Calculated properties

PBEsol gives a phosphorus interstitial defect in c-boron nitride (q = +1) a minimum phosphorus–boron separation r_min of 1.89 angstrom and a spring constant for stretching between phosphorus and the closest boron atom of 12.6 eV/Å².
r²SCAN gives a phosphorus interstitial defect in zinc-blende boron arsenide (q = -1) a minimum phosphorus–boron separation r_min of 1.88 angstrom, a spring constant for stretching between phosphorus and the closest boron atom of 13.9 eV/Å², an interatomic distance r_P–B (2nd nearest B) of 1.91 angstrom, a P–B stretching force constant for the 2nd nearest B atom of 11.6 eV/Å², a minimum phosphorus–arsenic separation r_min of 2.10 angstrom and a spring constant for stretching between phosphorus and the closest arsenic atom of 20.2 eV/Å².